First-principles data

Task: estimate the r2SCAN with semicore states result for a Zn atom (bonded to 3 O at 1.79 to 1.93 Å) in low-density a-InGaZnO4 (ρ = 5.53 g/cm³) (non-defective cell, melt-quench realization 3) (remark: such values missed their lab check; a learned potential made the glass).
Answer: quadrupole coupling C_Q of ⁶⁷Zn 52.8 MHz